Simulation summary

When the B$_\text{Si}$-V$_\text{Si}$ complex in 4H-SiC (lowest formation energy configuration for each q) is calculated with DFT (r2SCAN) (remark: the spin is unsure; not checked against measurements), the relaxation volume (charge -1, Fermi level at the valence band top) is -3.1 Å³, the relaxation volume (charge -1, Fermi level at the conduction band bottom) is -3.4 Å³, the slope of the formation energy with tensile biaxial strain in the (001) plane (charge -1, Fermi level at the valence band top) is 106 meV/%, the slope of the formation energy with tensile strain under uniaxial stress along [100] (charge -1, Fermi level at the valence band top, minimum over orientations) is 2 meV/% and the slope of the formation energy with tensile strain under uniaxial stress along [100] (charge -1, Fermi level at the valence band top, maximum over orientations) is 69 meV/%.

We ran hybrid DFT (HSE06) on the Nb$_\text{Zr}$-V$_\text{Zr}$ complex in monoclinic ZrO$_{2}$ (lowest formation energy configuration for each q) (remark: not checked against measurements) and found that its relaxation volume (charge -4, Fermi level at the valence band top) is 6.6 Å³ and its relaxation volume (charge -4, Fermi level at the conduction band bottom) is 8.9 Å³.

When the Cd$_\text{Ga}$-Zn$_\text{Ga}$ complex in GaN (lowest formation energy configuration for each q) is calculated with hybrid DFT (HSE06) (remark: not checked against measurements), the relaxation volume (charge 0) is 10.1 Å³, the slope of the formation energy with tensile biaxial strain in the (001) plane (charge 0) is -122 meV/%, the slope of the formation energy with tensile strain under uniaxial stress along [100] (charge 0, minimum over orientations) is -56 meV/% and the slope of the formation energy with tensile strain under uniaxial stress along [100] (charge 0, maximum over orientations) is -26 meV/%.

When Ag on Zn's site next to Cl on S's site in zinc-blende ZnS [F-43m] (in its lowest form at each charge) is calculated with hybrid DFT (HSE06) (remark: not checked against measurements), the relaxation volume (charge 0) is 12.8 Å³, the slope of the formation energy with tensile biaxial strain in the (001) plane (charge 0) is -49 meV/%, the slope of the formation energy with tensile strain under uniaxial stress along [110] (charge 0, minimum over orientations) is -30 meV/% and the slope of the formation energy with tensile strain under uniaxial stress along [110] (charge 0, maximum over orientations) is -20 meV/%.